| formula | symmetry | case | theory | remark | result |
|---|---|---|---|---|---|
| Pb3ZnTe4 | P-43m | - | DFT (LDA) | - | volume 40 Å³/atom |
| FeCo$_{2}$Ni | I$\bar{4}$m2, #119 | -1.6% equibiaxial strain in (001) | DFT-PBEsol | - | density of states within about 0.2 eV of the Fermi level 0.877 states/eV per atom; mean Fermi velocity 3.124 10⁵ m/s; spin polarisation near the Fermi level -52.98 %; largest spin moment on one atom 2.526 μB; magnetocrystalline anisotropy (positive for an easy axis) 0.051 meV/atom; magnetocrystalline anisotropy per volume (positive for an easy axis) 0.788 MJ/m³ |
| ReCl6 | P-31m | +2% biaxial strain in the (0001) plane | r2SCAN+rVV10 | - | volume 24 Å³/atom |
| KMnCl3 | Pm-3m | -3% biaxial strain in the (111) plane | PBEsol+DMFT | - | largest lasting moment of a d shell in the paramagnet 4.841 μB; largest instantaneous moment of a d shell 4.857 μB |
| Zr$_{2}$PdAu$_{3}$ | P4mm, #99 | - | MACE-MPA-0 (machine-learned potential) | - | lowest optical phonon at the zone centre (negative if imaginary) 69.48 cm⁻¹ |
| Sc$_{3}$TiN$_{4}$ | P2/c, #13 | - | DFT (r2SCAN) | - | mean distance from the Ti site to its 6 nearest neighbours 2.161 Å |
| ScFeSb | P6$_{3}$mc, #186 | FM | hybrid DFT (HSE06) | doubtful: it includes the strain energy of another functional's geometry | formation energy -0.5 eV/atom |
| WMo2ReS8 | - | sheet, -2% uniaxial strain along a shortest lattice vector | PET-MAD-S 1.6 (machine-learned potential) | - | energy relative to the unstrained cell 4.163 meV/atom; uniaxial stress, positive in tension -2.325 N/m |